{"formula": "pyrochlore lanthanum zirconate", "case": "ε_biax = -1.2% in the (111) plane", "xc": "HSE06", "remark": "doubtful", "harmonic mean of the directional hole effective masses [mₑ]": 0.798}
{"formula": "Au₂CdSiS₃Te", "sg": "Cm", "xc": "MVS", "harmonic mean of the directional hole effective masses [mₑ]": 0.507}
{"formula": "ordered GeS₀.₂₅Se₀.₇₅", "sg": "Pm", "case": "uniaxial strain ε = -2% along [010]", "xc": "rev-vdW-DF2", "harmonic mean of the directional hole effective masses [mₑ]": 0.357, "strain energy [meV per atom]": 1.522, "applied uniaxial stress (σ > 0 for tension) [GPa]": -1.083}
{"formula": "YGaO₃", "sg": "Pm-3m", "xc": "r²SCAN", "harmonic mean of the directional hole effective masses [mₑ]": 0.819}
{"formula": "C₁₄H₁₆N₂Se₆", "sg": "P-1", "case": "pressurized to 4 GPa", "xc": "TM", "harmonic mean of the directional hole effective masses [mₑ]": 2.183}
{"formula": "zinc-blende beryllium sulphide", "case": "ε_biax = +2% in the (001) plane", "xc": "LDA (VWN)", "harmonic mean of the directional hole effective masses [mₑ]": 0.472}
{"formula": "HfAl₂F₈", "sg": "C2/m", "case": "ε_biax = +2% in the (010) plane", "xc": "TM", "harmonic mean of the directional hole effective masses [mₑ]": 1.908}
{"formula": "C₁₀H₆Cl₂N₂S₂", "sg": "P-1", "case": "pressurized to 3 GPa", "xc": "rVV10", "harmonic mean of the directional hole effective masses [mₑ]": 3.806}
{"formula": "C₉H₆AuClN₃PS₃", "sg": "P-1", "xc": "HISS", "remark": "doubtful: the result may owe much to the strain of another method's geometry", "harmonic mean of the directional hole effective masses [mₑ]": 2.545}
{"formula": "ordered Cd₀.₅Hg₀.₅SiP₂", "sg": "I-4", "xc": "LDA", "harmonic mean of the directional hole effective masses [mₑ]": 0.238}
{"formula": "Zn4SbP3Br4", "sg": "Cm", "xc": "GAM", "harmonic mean of the directional hole effective masses [mₑ]": 0.403}
{"formula": "BiNbO₄ (bismuth niobate)", "sg": "Cmc2₁", "case": "uniaxial strain ε = -2% along [010]", "xc": "PBEsol", "harmonic mean of the directional hole effective masses [mₑ]": 1.470, "strain energy [meV per atom]": 2.183, "applied uniaxial stress (σ > 0 for tension) [GPa]": -2.228}